- added Sb atom in a-Ta2N, seeded in the largest open-volume sites and relaxed, site-averaged: PBEsol on r²SCAN geometries (remark: not checked against measurements; a learned potential made the glass; an estimate, as the glass settled further at some sites) heat of solution relative to bulk Sb 0.44 eV
- the reaction Ti(N(CH3)2)2Cl2* → Ti(CH3NCH2)(N(CH3)2)Cl2* + H* on Al-terminated γ-TiAl(110) precovered with 7.3 Cl per nm², 1.37 nm² cell: harmonic transition-state theory on rev-vdW-DF2 (remark: this method missed its lab check on clean surfaces' barriers; the layer has a lower arrangement that the search missed; the barrier may be too high, as the path starts above the reactants' lowest state; the surface itself rearranges; counts from the reactant's rearranged layer; the top may be too high, as its layer is in a higher form than the reactant's; the search may have missed a lower arrangement of the layer; may include a further rebuilding of the surface; the layer is metastable; the barrier may be too low, as DFT didn't follow the whole path; any barrier to entering the layer is left out; may be too fast, as any rise to the separated fragments isn't counted) log10(reaction probability per collision from the gas) at 300 °C, site blocking by the layer ignored -8.3
- a-GaZnO (Ga:Zn = 1:2), O atom (bonded to 2 Ga and 1 Zn; to 1 Ga and 3 Zn without the defect; 3.47 Å from the defect) at an O vacancy holding one H (charge +1; as H on metal; the missing O was bonded to 1 Ga and 3 Zn; nearest metals Zn at 1.7 Å, Zn at 2.3 Å, Zn at 2.5 Å, Zn at 2.6 Å and Ga at 3.3 Å): LAK on r²SCAN geometries (remark: such values missed their lab check; a learned potential made the glass; includes a lasting rearrangement of the glass) ¹⁷O QCC (C_Q) 2.21 MHz
- lone Sn adatom at a step of Au(100) whose edge runs along a close-packed row: transition-state theory on RPBE with r²SCAN+rVV10's prefactor (remark: the same calculation in r2SCAN+rVV10 missed its lab check on barriers) rate constant k(25 °C) per path for descent of the step by hopping 0.27 s⁻¹, rate constant k(100 °C) per path for descent of the step by hopping 100 s⁻¹, rate constant k(250 °C) per path for descent of the step by hopping 92000 s⁻¹, rate constant k(400 °C) per path for descent of the step by hopping 4e+06 s⁻¹
- a-InZnO (In:Zn = 1:3), O atom (bonded to 1 In and 3 Zn; 3.74 Å from the defect) at an O vacancy (charge +2; the missing O was bonded to 2 In and 1 Zn; nearest metals In at 2.4 Å, In at 2.4 Å, Zn at 2.7 Å, Zn at 3.0 Å and Zn at 3.4 Å): DFT (r2SCAN) (remark: such values missed their lab check; a learned potential made the glass) ¹⁷O QCC (C_Q) 2.72 MHz, quadrupole asymmetry parameter η 0.70
- (001)-oriented monoclinic HfO2 after surface hydroxylation (7.6 × 10¹⁴ OH/cm² in bridging sites), surface O atom (bonded to 2 Hf, and to Hf of the adsorbate; 0.3 Å below the adsorbate-free surface's top heavy atom) beside intact adsorbed HfCl4, adsorbed at a surface density of 0.95 × 10¹⁴ per cm²: HSE06 ΔSCF on r²SCAN+rVV10 geometries (remark: its lab check passed, but had no case like this; partly dissociated, with a bond stretched by over 18%) binding energy Eb of the oxygen 1s level with respect to the vacuum level of the surface without adsorbates (calibrated to one measured line) 535.32 eV, O 1s CLS relative to the substrate component 0.00 eV
- hydroxylated (111) surface of bixbyite-type In2O3 with a bridging OH coverage of 3.4 nm⁻², F atom (in F5Mo; bonded to Mo, and to In of the surface) of reacted MoF6 (split into F5MoO (with O from the slab, on In) and F (on In)), adsorbed at a surface density of 0.56 × 10¹⁴ per cm²: r²SCAN ΔSCF on r²SCAN+rVV10 geometries (remark: its lab check passed, but had no case like this; other products may be lower) binding energy Eb of the fluorine 1s level with respect to the vacuum level of the surface without adsorbates (calibrated to one measured line) 689.26 eV
- clean aluminum (111) surface, ordered monolayer of the thiol C10H5F17S (R-SH → RS* + ½ H2, R = 1H,1H,2H,2H-perfluorodecyl), 1-molecule cell, 2.9 molecules/nm²: BEEF-vdW on rev-vdW-DF2 geometries (remark: this kind of calculation missed its lab check; such changes were mostly too negative; a thicker slab binds a little more weakly) work function shift ΔΦ on coating 0.31 eV